{"formula": "AuBr", "sg": "P42/ncm", "case": "-2.25% uniaxial strain along [100]", "xc": "PBE+D3(BJ)", "calculated minimum direct band gap [eV]": 1.453}
{"formula": "orthorhombic ordered W₀.₂₅Mo₀.₇₅Te₂", "sg": "Imm2", "case": "under uniaxial strain of +1% in the [001] direction", "xc": "rev-vdW-DF2", "maximum first-shell Mo–neighbour separation r_max [Å]": 2.742, "⟨ε_⊥⟩ [%]": -0.221}